vdW-DF2 run on ZrCp(NMe2)3 adsorbed on bare Mo(110), adsorbed without dissociation, 0.89/nm² finished: minimum N-Mo distance between adsorbate N and surface Mo = 2.36 Å